DFT results

1. gas-phase dissociative electron attachment e⁻ + SnH3(SiMe3) → SnH2(SiMe3)⁻ + H: CCSD(T)//ωB97X-D3(BJ) (remark: not checked against measurements) thermochemical threshold energy at 0 K 1.20 eV
2. BPSG with an atomic ratio B:P:Si = 3:2:14 (modeled as Si28B6P4O75), one Xe atom, energetically preferred site in one glass model, centered 2.97 Å from the nearest atom of the unperturbed network, closest approach Xe–O at 3.24 Å, guest at rest: r2SCAN+rVV10 (remark: the glass is a bond-switching model) harmonic wavenumber of the guest with the glass held still (highest mode) 80 cm-1, harmonic wavenumber of the guest with the glass held still (2nd highest mode) 40 cm-1, harmonic wavenumber of the guest with the glass held still (3rd highest mode) 30 cm-1